Simulation summary

When Hf_In in cubic indium monoarsenide (F-43m) (charge +1) is calculated with r²SCAN (remark: the host's gap nearly or wholly closes in this functional), the Hf–As stretching force constant for the 4 nearest As neighbors is 7.4 eV/Å².